We ran PBEsol on the (110) surface of V4Ru3Co in P4/mmm (6.3 Å film) and found that its vacuum work function is 4.7 eV.

We ran r²SCAN on the (010) surface of NbCoAs in Pnma (5.6 Å film) and found that its vacuum work function is 4.4 eV.